The reaction Si-H* + SiH3Me → Si-SiH2Me* + H2 (ligand exchange on a hydrogen-ended surface) on 2×1-reconstructed Si(100) surface with each dimer atom capped by a single hydrogen atom (simulation cell of area 1.18 nm²) was studied in HSE06-D3(BJ)//r²SCAN+rVV10 with a ωB97M-V cluster correction (remark: not checked against measurements; a state may be no true minimum), where its ΔE (separated reactants → adsorbed products, before desorption) equals -0.21 eV and its gaseous product desorption energy equals 0.06 eV. Within transition-state theory on HSE06-D3(BJ)//r²SCAN+rVV10, the etch step H(g) → H (on its neighbour Si), with the surface's Si-Si parted (the first reaction of H• near the Si-Si back bond of (*Ge)(*GeCl)(*Si)SiCl) on Si0.5Ge0.5(100)-(2×1) with its dimer atoms each bearing one Cl (cell area 1.22 nm²) (remark: this method missed its lab check on barriers; a lower path may exist; another bond may react more easily; one random arrangement of the alloy; semilocal DFT tends to lower or remove radicals' barriers; the saddle may be that of another motion) is found to have a log10 of the pseudo-first-order rate constant in s⁻¹ per free site, from the gas at 1 Torr and 25 °C of 4.3, a log10 of the pseudo-first-order rate constant in s⁻¹ per free site, from the gas at 1 Torr and 250 °C of 4.7 and a log10 of the pseudo-first-order rate constant in s⁻¹ per free site, from the gas at 1 Torr and 600 °C of 5.0. the reaction Ir(EtCp)(cod)* → Ir(cyclo[CH2CH2CHCHCH2CHCHCH])(EtCp)* + H* on Ir(100) (cod: 1,5-cyclooctadiene) was studied in harmonic transition-state theory on optB88-vdW//rev-vdW-DF2 (remark: the same calculation in rev-vdW-DF2 missed its lab check on barriers), where its log10 of the forward rate constant in s⁻¹ at 200 °C equals 8.2, its log10 of the forward rate constant in s⁻¹ at 300 °C equals 9.0, its log10 of the forward rate constant in s⁻¹ at 400 °C equals 9.6 and its log10 of the reaction probability per incident gas molecule at 300 °C equals 0.0. Within HSE06 on r²SCAN geometries, an O atom (bonded to 2 In and 1 Zn; to 2 In and 2 Zn without the defect; 2.19 Å from the defect) at an O vacancy (charge +2; the missing O was bonded to 2 In and 2 Zn; nearest metals In at 2.4 Å, In at 2.5 Å, Zn at 2.5 Å, Zn at 2.9 Å and Zn at 2.9 Å) in amorphous indium zinc oxide with an atomic In:Zn ratio of 1:3 (remark: such values missed their lab check; a learned potential made the glass) is found to have a ¹⁷O quadrupole coupling constant (C_Q) of 5.15 MHz. the gas-phase insertion reaction of SiF2 with RuCl2(CO)3 giving Ru(SiClF2)Cl(CO)3 was studied in PBE0-D3(BJ)//ωB97X-D3(BJ) (ωB97X-V for some structures) (remark: the same calculation in ωB97M-V missed its lab check on activation energies; part of the path wasn't followed, so the barrier may be higher), where its ΔHTS (298 K, singlet, step 2 of 2, vs. separated reactants) equals -234.5 kJ mol⁻¹. the gas-phase ion-pair formation e⁻ + PtCl2(cod) → PtCl(cod)⁺ + Cl⁻ + e⁻ (cod: 1,5-cyclooctadiene) was studied in r²SCAN-D4//ωB97X-D3(BJ) (remark: not checked against measurements), where its thermochemical threshold Eth(0 K) equals 6.80 eV. a free-standing (011) film of 6 cation layers cut from polar orthorhombic (Pca21) ZrO2 (polar axis c, bare) was studied in r²SCAN+rVV10 (remark: not checked against measurements; it may have no barrier to the lower form; only metastable), where its average bond length in cation layer 1 from the positive polar surface equals 2.043 Å, its average bond length in cation layer 2 from the positive polar surface equals 2.129 Å, its average bond length in cation layer 3 from the positive polar surface equals 2.131 Å, its average bond length in cation layer 4 from the positive polar surface equals 2.140 Å, its average bond length in cation layer 5 from the positive polar surface equals 2.134 Å and its average bond length in cation layer 6 from the positive polar surface equals 2.092 Å. Within HSE06 on r²SCAN geometries, an O atom (bonded to 3 In; 2.69 Å from the defect) at interstitial H (charge +1; as a hydroxyl; nearest metals In at 2.4 Å, In at 2.6 Å, In at 2.7 Å, In at 2.8 Å and In at 3.1 Å) in amorphous In-Ga-Zn-O (In:Ga:Zn = 10:1:1) (remark: such values missed their lab check; a learned potential made the glass) is found to have a ¹⁷O quadrupole coupling constant (C_Q) of 4.66 MHz. oxygen vacancy in amorphous indium–tin oxide (In:Sn atomic ratio 9:1) (site mean) was studied in HSE06 (relaxed in HSE06) (remark: a learned potential made the glass; probably too shallow; leaves out levels buried in the valence band, so may be too shallow; some of its traps are shallow in r2SCAN, and may ionise in a larger cell), where its filled Kohn-Sham defect level relative to the conduction band minimum, charge 0 equals -0.81 eV. Within r²SCAN + transition-state theory with a kT/h prefactor, an undercoordinated As with one dangling bond, two bonds to Ga and one to Al near the interface of Al2O3-capped, As-terminated GaAs(001) (1.0 Å into the GaAs from interface 2, the lower As-terminated (001) face of GaAs against Al2O3, total charge 0, reaction: As-H + H′2 → As-H′ + HH′) (remark: one path at one site in one model; not checked against measurements) is found to have a common logarithm of the forward rate coefficient in s⁻¹, with zero-point correction, at 125 °C of -5.9, a common logarithm of the forward rate coefficient in s⁻¹, with zero-point correction, at 400 °C of 2.0, a log10 of the ZPE-corrected reverse rate constant in s⁻¹ at 125 °C of -8.0 and a log10 of the ZPE-corrected reverse rate constant in s⁻¹ at 400 °C of 0.8. the aqueous oxidation of the Si-C bond of Si(OH)F2-CH2SiH3 (a cluster model of SiC or SiCO) by H2O2 with F⁻ (3 further explicit waters, etchant at 1 mol/L, its parts already together, multistep oxidation) was studied in PBE0-D3(BJ)/SMD//B3LYP-D4 (remark: this method missed its lab check), where its free energy of the pre-reaction complex with respect to the isolated reactants at 25 °C equals 6.7 kJ mol⁻¹, its G_rel of the 1st TS (forming Si–F bond, 25 °C, zero at separated reactants) equals 29.4 kJ mol⁻¹, its ΔG for forming the first intermediate, an adduct, from the separate reactants at 25 °C equals 1.2 kJ mol⁻¹, its Gibbs free energy of TS2 (Si–O bond formation and 3 H transfers) relative to the separated reactants at 25 °C equals 70.5 kJ mol⁻¹, its ΔG of the second intermediate vs. separated reactants (adduct, 25 °C) equals 46.1 kJ mol⁻¹ and its Gibbs energy of the third transition state relative to the separated reactants (C-O forms, Si-C breaks, O-O breaks and H transfer, 25 °C) equals 117.1 kJ/mol. Platinum diffusing by the vacancy mechanism in RhAl (rhodium aluminide) (space group Pm-3m) (occupying the Rh lattice site, associated with a missing Rh atom) was studied in r2SCAN (remark: this method missed its lab check; an upper bound), where its Ea for diffusion at constant cv equals 3.40 eV.